Calculated properties

formula	space group	system	measured	method	remark	result
NaTbS2	No. 166	(11-20) surface, 7.9 Å thick film	-	DFT (PBEsol)	-	electron affinity 3.87 eV
Ti3Ir2NiIn2Al	-	thin film exposing the (010) face, thickness: approx. 13 Å, indexing: ordered cell, substitution: Ga for outermost In	-	r2SCAN meta-GGA	-	density of electronic states g(E) within roughly 0.2 eV on either side of the Fermi level 0.575 states/eV per atom
MgY2F8	No. 12	(110) surface, 11.0 Å thick film	-	rVV10	doubtful: it includes the strain energy of another functional's geometry	γ_surf 1.24 J/m2
TaMnNi14	No. 123	neutral N interstitial, 32 atoms per supercell	-	HSE06 hybrid DFT	-	total spin magnetic moment of the cell 21.55 μB; largest on-site spin moment 3.904 μB
TiGaAl	No. 141	(001) surface, 18.0 Å thick film	-	HSE06 hybrid DFT	-	density of electronic states g(E) within roughly 0.2 eV on either side of the Fermi level 0.323 states/eV per atom
YAgS2	P2/m	(100) surface, 6.5 Å film	-	HSE06 hybrid DFT	-	calculated energy band gap 2.98 eV
Ti3VFe4	No. 123	-	-	r2SCAN meta-GGA	doubtful	a-axis lattice constant 2.981 Å; length of lattice vector c 11.98 Å
chalcopyrite magnesium silicon diphosphide	-	Re at the Mg position, 1 out of 16	-	DD-r2SCANH	-	total spin magnetic moment of the cell 1 μB; largest on-site spin moment 0.512 μB
K2LiAlH6	No. 225	-	-	DFT (PBEsol)	-	G_VRH 27.67 GPa; Hill-averaged Young's modulus 64.59 GPa; single-crystal elastic constant C11 56.34 GPa; single-crystal elastic constant C12 20.37 GPa; single-crystal elastic constant C44 36.93 GPa; ν_VRH 0.167
NbTi3O8	No. 25	neutral native Ti interstitial, 24-atom supercell, referenced to the pure elements	-	HSE06 hybrid DFT	doubtful: it includes the strain energy of another functional's geometry	formation energy 1.83 eV
Sn3GeSi6	R3m	Bi substituting for Sn (site 2 of 3), 1 in 12	-	HSE06 hybrid DFT	-	calculated largest energy gap near the Fermi level 0.210 eV; calculated E_LUMO − E_HOMO 0.000 eV
germanium disulphide (GeS2)	No. 122	-	a = 5.48, c = 9.14 Å (II)	HSE06 hybrid DFT	-	a-axis lattice constant 5.732 Å; length of lattice vector c 9.013 Å
BeZnTe2	No. 8	-	-	DFT (PBEsol)	-	volume 25.0 A^3/atom
Ca3Mg3Pd5AuGa6	P31m	middle pair	-	DFT (PBEsol)	doubtful	pair association energy (negative favors association) 0.065 eV
In5Ga3Te8	I4/mmm	neutral In vacancy (site 1 of 2), 32-atom cell	-	HSE06 hybrid DFT	-	density of electronic states g(E) within roughly 0.4 eV on either side of the Fermi level 0.337 states/eV per atom
Sc6Sn2N	Fm-3m	-	-	HSE12	-	calculated energy band gap 0.00 eV
InTeS	No. 63	-	-	SevenNet-0 (machine-learned potential)	doubtful: it relaxed to a cell whose proportions differ from the given one's by over 8%; without LO-TO splitting	ω_max(Γ) 228 cm⁻¹
Ti6RuFe	No. 139	-	-	DFT (PBEsol)	-	density of electronic states g(E) within roughly 0.2 eV on either side of the Fermi level 1.155 states/eV per atom; G_VRH 67.65 GPa; Hill-averaged Young's modulus 176.7 GPa; single-crystal elastic constant C11 233.3 GPa; single-crystal elastic constant C12 140.8 GPa; single-crystal elastic constant C13 101.4 GPa
LaRh6In5	Cmmm	-	-	DFT (PBEsol)	-	formation energy per atom -0.47 eV per atom
Zn2SnO4	Cmmm	-	-	rigid-ion Morse (force field)	-	volume 11.6 A^3/atom
Ca3Pt8In	No. 8	Na at the Ca position (next to 4 Ca and 12 Pt), 1 out of 9	-	r2SCAN meta-GGA	-	density of electronic states g(E) within roughly 0.4 eV on either side of the Fermi level 0.410 states/eV per atom
CaF2	P-62m	neutral F vacancy (11-fold site), 54-atom cell, Ca-rich	-	r2SCAN meta-GGA	-	formation energy 0.66 eV
Sr3MgO	No. 221	neutral Sr vacancy defect, 40 atoms per supercell	-	v2-sregTM	-	density of electronic states g(E) within roughly 0.4 eV on either side of the Fermi level 0.720 states/eV per atom
In4P3Sb	-	(11-20) film, about 11 Å thick ({110} on the underlying cubic axes), with Bi for the outermost Sb	-	HSE12s	-	calculated lowest direct band-gap energy E_dir 1.353 eV
Nb2V3Al	P63/mmc	Mn substituting for Nb, 1 in 12	-	r2SCAN+rVV10	-	density of electronic states g(E) within roughly 0.4 eV on either side of the Fermi level 1.010 states/eV per atom; spin polarization near the Fermi level -1.32 %; total spin magnetic moment of the cell 1.317 μB; largest on-site spin moment 3.607 μB
LiFeAl2O6	No. 12	-	-	DFT (PBEsol)	not the ground state	calculated largest energy gap near the Fermi level 0.439 eV; calculated E_LUMO − E_HOMO 0.439 eV
CsRbAgSb	No. 11	neutral Sb vacancy defect, 32 atoms per supercell	-	r2SCAN meta-GGA	doubtful: the moment doesn't fit the electron count, so bands are partly filled on this k-mesh	total spin magnetic moment of the cell 0.744 μB; largest on-site spin moment 0.043 μB
IrNi14Ga	No. 38	neutral Ni vacancy defect (site 6 of 7), 48 atoms per supercell	-	DFT (PBEsol)	-	density of electronic states g(E) within roughly 0.4 eV on either side of the Fermi level 1.503 states/eV per atom; spin polarization near the Fermi level -48.57 %; total spin magnetic moment of the cell 22.84 μB; largest on-site spin moment 0.696 μB
InGa2P3	No. 156	neutral Ga vacancy defect (site 1 of 4), 36 atoms per supercell	-	r2SCAN meta-GGA	doubtful: the moment doesn't fit the electron count, so bands are partly filled on this k-mesh	total spin magnetic moment of the cell 1.816 μB; largest on-site spin moment 0.247 μB
LaPdGaN	No. 129	neutral La vacancy defect, 32 atoms per supercell	-	r2SCAN meta-GGA	-	density of electronic states g(E) within roughly 0.4 eV on either side of the Fermi level 0.296 states/eV per atom
ScIn2Ga3N6	No. 156	Ge at the N position (next to 3 Ga and 1 Sc), 1 out of 24	-	r2SCAN meta-GGA	doubtful	total spin magnetic moment of the cell 0.000 μB; largest on-site spin moment 0.000 μB
Ca2MgO3	No. 71	S at the O position (site 2 of 2), 1 out of 15	-	MS1	doubtful: it includes the strain energy of another functional's geometry	substitution energy 2.96 eV